gas-phase addition reaction of WO2Cl2 with H2 giving W(OH)2Cl2 / ωB97X-D3(BJ) / Hirshfeld charge on the W in the first reactant: 0.78 e / H-H distance (reacting bond in the second reactant): 0.76 Å / H-H Mayer bond order (reacting bond in the second reactant): 1.00